Calculated properties

Mg2LiNi (space group P4/mmm, No. 123), using the Mg2PdNi cell parameters by DFT (LDA) -> net spin moment 0.0 Bohr magnetons per atom